{"compound": "near-interface V_Si decorated with H at the Si4O5N2–Si(001) interface", "system": "z = 3.4 Å into Si, with z = 0 at interface 1", "method": "HSE", "remark": "one site in one model; one charge is only metastable; this method missed its lab check", "ε(-1/-2) − E_VBM, Si [eV]": 1.31}
{"compound": "diamond-cubic Ge", "space_group": "Fd-3m", "system": "Ce on Ge's site", "method": "HSE", "remark": "an unsure finite-size correction; spin-orbit coupling matters here, and is left out; less sure for a partly filled d or f shell; a charge may not be stable; not converged with the cell's size; this method missed its lab check", "(0/+) donor level above the valence band [eV]": 0.07, "(0/+) donor level below the conduction band [eV]": 0.69, "(-/0) acceptor level above the valence band [eV]": 0.25, "(-/0) acceptor level below the conduction band [eV]": 0.51}
{"compound": "amorphous In-Ga-Zn oxide (In:Ga:Zn = 3:2:1)", "system": "In atom (bonded to 5 O; to 6 O without the defect; 2.94 Å from the defect) at interstitial H (charge -1; as a hydroxyl; nearest metals Ga at 2.3 Å, In at 2.5 Å, Ga at 2.5 Å, In at 2.6 Å and In at 2.9 Å)", "method": "r²SCAN", "remark": "such values missed their lab check, which had only other elements; a learned potential made the glass; metals trap two of the electrons, and in HSE06 such forms are almost never as stable as charge +1; includes a lasting rearrangement of the glass", "¹¹⁵In C_Q [MHz]": -209, "asymmetry parameter of the nuclear quadrupole interaction": 0.54}
{"compound": "β-Si3N4", "system": "vacancy on the N sublattice next to O on the N site, 3-fold Si-coordinated N site (mean distance 1.73 Å) and 3-fold Si-coordinated N site (mean distance 1.74 Å), total magnetic moment 0 μB for q = +2 and 1 μB for q = +1, metastable configuration for q = +1", "method": "r²SCAN", "remark": "one charge is never the lowest (negative U); the pair isn't bound at some charges; from an extrapolated curve; such barriers missed their lab check, and real ones can be far lower", "classical electron capture barrier at charge +2 from the configuration coordinate diagram [eV]": 1.06}
{"compound": "*CH3OH → *CH3O + *H on CH2CHCH2*-precovered Ru(0001), 2.9 CH2CHCH2* nm⁻²", "system": "in-plane cell area 1.02 nm²", "method": "optB88-vdW//rev-vdW-DF2", "remark": "the same calculation in rev-vdW-DF2 missed its lab check on clean surfaces' barriers; any barrier to entering the layer is left out", "transition-state energy relative to the gas-phase reactant [eV]": -0.02}
{"compound": "rhombohedral BaTiO3", "space_group": "R3m", "system": "W on Ba's site, with the pure elements as reservoirs", "method": "r²SCAN with HSE06 band edges", "remark": "not checked against measurements", "formation energy with the Fermi level at midgap [eV]": 3.03, "favored charge state for the Fermi level at the gap center [e]": 4}
{"compound": "freestanding WS2 monolayer with adsorbed B2H6", "system": "molecular adsorbate, areal density 0.72 nm⁻²", "method": "r²SCAN+rVV10", "remark": "not checked against measurements", "adsorption energy E_ads (negative = exothermic) [eV]": -0.21}
{"compound": "initially bare α-Al2O3(0001), after replacing 2.9 O per nm² by S", "system": "surface area of 1.37 nm² per cell", "method": "r²SCAN+rVV10", "remark": "a rebuilt layer, which a real surface needn't reach; from a provisional projection", "initial-state average ICOHP of the back bonds to O left unbroken, for surface Al that gains 1 added S neighbors [eV]": -6.00, "final-state average ICOHP of the unbroken back bonds to O of surface Al atoms having 1 added S neighbours [eV]": -5.35}
{"compound": "diamond cubic Si", "space_group": "Fd-3m", "system": "substitutional Pt atom next to a substitutional Al atom, total magnetization (μB): 0 for q = +1, 1 for q = 0", "method": "DD-r²SCAN", "remark": "the carrier changes its orbital on the way; such barriers missed their lab check, and real ones can be far lower", "Marcus barrier height for electron trapping at the defect with charge +1 [eV]": 0.98, "Eb (Marcus), hole capture, q = 0 [eV]": 0.08}
{"compound": "ordered Hf0.5Zr0.5O2", "space_group": "Pc", "system": "Ta on the Hf site next to Mg on the Hf site, polar orthorhombic phase, Hf and Zr in alternate (001) planes, charge -2, spin 1/2, about C1 symmetry, nucleus: O with 1 Ta at 2.05 Å, 1 Zr at 2.13 Å and 1 Hf at 2.16 Å, 2.05 Å from the atom with the most spin", "method": "HSE", "isotropic part of the ¹⁷O hyperfine tensor [MHz]": 4.09, "anisotropic part b of the ¹⁷O hyperfine interaction (A∥ = a_iso + 2b) [MHz]": -3.39, "eQV_zz/h at the ¹⁷O nucleus [MHz]": 2.61, "nuclear quadrupole coupling asymmetry η": 0.16, "spin density integrated over the atom's Voronoi cell [electrons]": 0.040, "spin-up minus spin-down s occupation in the atom's PAW sphere [electrons]": -0.001}
{"compound": "interstitial H near the interface of HfO2 on GaN(0001)", "system": "1.3 Å into the amorphous HfO2 from interface 1, the Ga face, (0001), of GaN against HfO2, bonded to 1 O at charge +1, bonded to 2 Hf at charge -1", "method": "HSE", "remark": "one site in one model; a metastable level; includes a wider rearrangement of the stack; the H stays a proton, with its electrons on the stack's own atoms; not converged with the cell's size; this method missed its lab check", "(0/-1) charge transition level above the VBM of GaN [eV]": 1.94, "E_CBM(GaN) − ε(0/-1) [eV]": 1.27, "trap energy ET − EV for the 0/-1 transition, with respect to the a-HfO2 valence band [eV]": 2.92, "E_CBM(a-HfO2) − ε(0/-1) [eV]": 2.63}
{"compound": "amorphous ternary oxide containing indium and zinc in a mole ratio of 1 to 2", "system": "O atom (bonded to 2 In and 2 Zn; 4.00 Å from the defect) at interstitial H (charge -1; as H on metal; nearest metals Zn at 1.6 Å, In at 1.9 Å, Zn at 2.1 Å, Zn at 2.6 Å and Zn at 3.2 Å)", "method": "r²SCAN", "remark": "not checked against measurements; a learned potential made the glass; usually not the lowest form at this charge; without the cell's charged background, about 0.2 eV higher per unit of positive charge; with the core hole its sign may differ", "ΔEB(O 1s, initial state) with respect to the pristine-film O average [eV]": 0.03, "initial-state oxygen 1s core-electron binding energy minus that of the same atom without the defect [eV]": -0.12}
{"compound": "AlCu3", "space_group": "Pmmn", "system": "free-standing (100) slab, 1.26 nm thick,, a shorter than b, 6 atomic layers, 300 K, current along [010]", "method": "PBEsol on rescaled r²SCAN geometries", "remark": "not checked against measurements", "ballistic conductance per unit width for a Fermi level shift of -0.2 eV [G₀/nm]": 14.6, "ballistic conductance per unit width for a Fermi level shift of -0.1 eV [G₀/nm]": 14.4, "ballistic conductance per unit width for a Fermi level shift of +0.1 eV [G₀/nm]": 14.6, "ballistic conductance per unit width for a Fermi level shift of +0.2 eV [G₀/nm]": 15.1}
{"compound": "pristine Re(0001)", "system": "ordered monolayer of the carboxylic acid C19H38O2 (R-COOH → RCOO* + ½ H2, R = octadecyl), 3.81 molecules/nm², 1 per cell", "method": "rev-vdW-DF2", "remark": "not checked against measurements", "average reaction energy per adsorbate (uncoated surface and gas as reference, negative = favourable) [eV]": -2.89, "energy change per unit area on reaction of the gas with the uncoated surface (negative if energy is released) [eV/nm²]": -11.0, "bare-surface work function Φ0 [eV]": 5.27}
{"compound": "ScN", "space_group": "Fm-3m", "system": "under uniaxial tension along [110], all other stress components relaxed", "method": "r²SCAN", "remark": "past the first instability in r2SCAN", "true stress at 7.5% elongation [GPa]": 24.7, "true stress at 10% elongation [GPa]": 30.5, "true stress at 12.5% elongation [GPa]": 35.3, "true stress at 15% elongation [GPa]": 39.1, "true stress at 17.5% elongation [GPa]": 42.2, "true stress at 20% elongation [GPa]": 44.5}
{"compound": "a shorted capacitor of polar (Pca21) Hf0.5Zr0.5O2 (001) between Cu(001) electrodes", "system": "8 cation planes thick, ordered alloy, fcc Cu strained to fit the film, abrupt single-domain model, polarization counted from cubic fluorite", "method": "LDA on r²SCAN+rVV10 geometries", "remark": "the same calculation in HSE06 missed its lab check", "electron Schottky barrier height with polarization pointing away from the interface [eV]": 1.48, "electron Schottky barrier height with polarization pointing toward the interface [eV]": 1.80, "hole Schottky barrier height with polarization pointing away from the interface [eV]": 2.50, "hole barrier Φh at the interface with positive bound polarization charge [eV]": 2.18}
{"compound": "GaAs", "space_group": "F-43m", "system": "Ti_Ga substitutional defect at a 30° Shockley partial with As core, Burgers vector 1/6⟨112⟩, line along ⟨110⟩, glide plane (111), core structure: glide set, with its core atoms paired along the line, one defect per 16.0 Å of line", "method": "HSE06 on r²SCAN geometries", "remark": "not checked against measurements; includes the potential of a charged line, which depends on the cell", "core-site defect level (0/-1) above bulk Ev [eV]": 0.66, "core-site defect level (-1/-2) above bulk Ev [eV]": 0.68}
{"compound": "HCN adsorbed on (110)-oriented, Al/Co-terminated CoAl after prior adsorption of 3.3 AlCl per nm²", "system": "in-plane cell area 0.91 nm²", "method": "r²SCAN+rVV10//rev-vdW-DF2", "remark": "the same calculation in rev-vdW-DF2 missed its lab check on clean surfaces; the slab's lower magnetic state isn't used", "E_ads (negative if bound) [eV]": -2.99, "change in adsorption energy relative to the clean surface (positive = weaker binding) [eV]": -0.33}
{"compound": "CH3CH2CHC–MoSi2(110) adsorption system (tetragonal substrate, molybdenum/silicon surface termination)", "method": "RPBE//rev-vdW-DF2", "remark": "the same calculation in rev-vdW-DF2 missed its lab check", "formation energy referenced to gas-phase CH4 and H2 [eV]": 3.80}
{"compound": "ZrSiO4", "space_group": "I41/amd", "system": "Al on the Si site next to Al on the Si site, charge -1, spin 1/2, about Cs symmetry, nucleus: Zr with 8 O at 2.08 to 2.32 Å, 2.22 Å from the atom with the most spin", "method": "PBEsol on HSE06 geometries", "remark": "this charge is never the stable one", "⁹¹Zr quadrupole coupling constant CQ [MHz]": 7.82, "spin density integrated over the atom's Voronoi cell [electrons]": -0.010}
{"compound": "O vacancy in the near-interface region of SiO2 on polar-face 4H-SiC", "system": "3.1 Å into the amorphous SiO2 from interface 1, the Si face, (0001), of 4H-SiC against SiO2, total charge 0, reaction: Si-Si + a free H atom → Si• + H-Si, or a bridge of H", "method": "LC-ωPBE + transition-state theory with a kT/h prefactor", "remark": "one path at one site in one model; not checked against measurements", "zero-point-corrected log10 of the reverse reaction rate in s⁻¹ at 125 °C": -15.8, "zero-point-corrected log10 of the reverse reaction rate in s⁻¹ at 400 °C": -3.8}
{"compound": "gas-phase abstraction Co(EtCp)2 + CH3 → Co(cyclo[C(CH2CH2)CHCHCHCH])(EtCp) + CH4", "method": "transition-state theory with Eckart tunneling on PW6B95-D3(BJ)//ωB97X-D3(BJ)", "remark": "not checked against measurements", "log₁₀ of the rate coefficient in cm³ molecule⁻¹ s⁻¹ at 100 °C in the high-pressure limit": -18.5, "log₁₀ of the rate coefficient in cm³ molecule⁻¹ s⁻¹ at 200 °C in the high-pressure limit": -17.6, "log₁₀ of the rate coefficient in cm³ molecule⁻¹ s⁻¹ at 300 °C in the high-pressure limit": -16.9, "log₁₀ of the rate coefficient in cm³ molecule⁻¹ s⁻¹ at 400 °C in the high-pressure limit": -16.4}
{"compound": "hydroxylated α-cristobalite SiO2(101) (single silanols, 4.9 OH/nm²)", "system": "reaction O-AlMeCl* + H → O-AlMe* + HCl (ligand's removal by a hydrogen atom; following O-H* + AlMe2Cl → O-AlMeCl* + CH4; the grafted Al is bonded to one O and one OH of the surface), in-plane supercell area of 1.63 nm²", "method": "RPBE//r²SCAN+rVV10", "remark": "not checked against measurements", "forward barrier from the adsorbed state [eV]": 0.80, "saddle-point energy relative to the reactant asymptote [eV]": 0.88, "activation barrier for the reverse reaction, starting from the adsorbed products [eV]": 0.34, "overall activation energy (maximum energy increase from any state to any later state, including desorption) [eV]": 0.88}
{"compound": "polar orthorhombic (Pca21) ZrO2 with C on 3.12% of the anion sites and compensating vacancies on 3.12% of the O sites", "system": "zero external stress, Zr32C2O60 periodic cell, one domain, index 1 for the long axis and 3 for the polar axis, pointing along P relative to fluorite", "method": "r²SCAN+rVV10", "clamped-ion contribution to the piezoelectric constant e33 [C/m²]": 0.58, "internal-strain term of e33 [C/m²]": -1.41, "elastic stiffness coefficient C33, clamped-ion contribution [GPa]": 427}
{"compound": "(10-14) NiCl2 surface", "system": "ligand transfer Cl* + SiI(CH3)3 → I* + SiCl(CH3)3, which hands I to a top Ni atom (originally bonded to 5 Cl), surface area of 1.44 nm² per cell", "method": "HSE06-D3(BJ)//r²SCAN+rVV10", "remark": "r2SCAN+rVV10 missed its lab check on barriers; includes a rearrangement after desorption", "overall energy barrier, desorption included (largest energy rise from any state to any later state) [eV]": 1.11}
{"compound": "wurtzite GaN", "space_group": "P63mc", "system": "K on the Ga site, charge -2, atom: N with 3 Ga at 1.85 to 1.86 Å and 1 K at 2.41 Å, 2.4 Å from the defect", "method": "r²SCAN ΔSCF", "remark": "such values missed their lab check", "ΔBE(N 1s) vs. defect-free bulk [eV]": -2.08, "initial-state N 1s binding-energy shift with respect to the pristine crystal [eV]": -2.20, "final-state term of the N 1s CLS (referenced to the defect-free bulk) [eV]": 0.12}
{"compound": "reaction Zr(CH3O)(MeCp)(CH3)* → Zr(MeCp)(CH3)* + CH3O* on Si-terminated ZrSi2(021) (axes c < a < b)", "method": "r²SCAN+rVV10//rev-vdW-DF2", "remark": "the same calculation in rev-vdW-DF2 missed its lab check", "activation energy from the adsorbed reactant [eV]": 0.77}
{"compound": "GaF3(01-12) at its fivefold site", "system": "reaction Ga(CO)* + 3 F* → Ga vacancy + GaF3(CO)(g) at a top Ga atom (originally bonded to 5 F), 2.01 nm² cell", "method": "HSE06-D3(BJ)//r²SCAN+rVV10", "remark": "not checked against measurements", "energy required for desorption of the etch product [eV]": 4.53}
{"compound": "the aqueous cleavage of the Ga-Sb bond of GaCl2(H2O)-SbH2 (a cluster model of GaSb) by acid hydrolysis with H3O⁺", "system": "3 further explicit waters, etchant at 1 mol/L, hydrolysis", "method": "ωB97M-V/C-PCM//B3LYP-D4", "remark": "this method missed its lab check; includes the metal's uptake of water; the metal may hold too few waters", "G_INT − ΣG(isolated reactants) at 25 °C for the intact-bond intermediate with nothing new on the metal apart from water [kJ mol⁻¹]": 50.2}
{"compound": "otherwise clean InN(10-10)", "system": "reaction GaCl2* + H* → GaCl* + HCl(g) (elimination from an adsorbed fragment; the group's Cl leaves with the other site's H) at two bonded surface atoms (In-H and N-GaCl2), 1.61 nm² cell", "method": "rev-vdW-DF2//r²SCAN+rVV10", "remark": "not checked against measurements; the products lie above the transition state; the saddle covers only part of the step; the surface rearranged as it relaxed", "energy barrier [eV]": 0.31, "overall activation energy, largest rise from any state to a later one, with desorption included [eV]": 1.66}
{"compound": "(001)-oriented polar orthorhombic Hf0.5Zr0.5O2 film (space group Pca2_1) between two short-circuited RuAl(110) electrodes", "system": "d = 8 cation planes, ordered, CsCl-type RuAl strained to the film, ideal abrupt interfaces, one domain, P counted from cubic fluorite, top-interface coverage of 1/2 added H per outermost cation, polarized toward the top interface", "method": "PBEsol with a finer k-mesh on r²SCAN+rVV10 geometries", "remark": "the same calculation in HSE06 missed its lab check", "electron Schottky barrier height with polarization pointing away from the interface [eV]": 1.42, "electron Schottky barrier height with polarization pointing toward the interface [eV]": 1.67, "hole Schottky barrier height with polarization pointing away from the interface [eV]": 2.63, "hole barrier Φh at the interface with positive bound polarization charge [eV]": 2.37}
{"compound": "rutile TiO2", "space_group": "P42/mnm", "system": "Ir on Ti's site, charge +2, spin 3/2, about D2h symmetry, nucleus: Ti with 6 O at 1.86 to 2.06 Å, 3.06 Å from the atom with the most spin, mean of 2 alike", "method": "HSE", "spin density integrated over the atom's Voronoi cell [electrons]": -0.002, "spin-up minus spin-down s occupation in the atom's PAW sphere [electrons]": 0.002, "spin-up minus spin-down p occupation in the atom's PAW sphere [electrons]": 0.004, "integrated d spin density inside the atomic PAW sphere [electrons]": -0.007}